compound  functional  remark  forward barrier E_a,fwd, referenced to the adsorbed reactant [eV]  transition-state energy referenced to the vapour-phase reactant [eV]
reaction cyclo[CH(SiI3)CHCHCHCH]* → (Cp)* + SiI3* on Co/Si-terminated CoSi2(110)  r2SCAN+rVV10//rev-vdW-DF2  the same calculation in rev-vdW-DF2 missed its lab check  1.11  -0.91